First-principles data

| formula | space group | method | remark | result |
|---|---|---|---|---|
| Sr₄PbSeI₂ | P2/m | SevenNet-0 (machine-learned potential) | doubtful: it relaxed to a cell whose proportions differ from the given one's by over 8% | isotropic shear modulus μ (Hill approximation) 7.31 GPa; modulus of elasticity (Hill average) 19.49 GPa; νH 0.333; polycrystalline P-wave velocity 2.480 km/s; transverse wave speed cT in a polycrystalline solid 1.240 km/s; elastic-constant Debye temperature TD 122.3 K |
| Li₃NiO₂ | P4₂/mnm | N12-SX | - | total magnetic moment per atom 0.2 μB per atom |
| Cd₂Al₂Te₄Se | P3̄m1 | HSE06+D3(BJ) | - | calculated band-gap energy 1.0 eV |
| B₅P₂AsSb₂ | R3m | hybrid DFT (HSE06) | - | calculated band-gap energy 1.0 eV |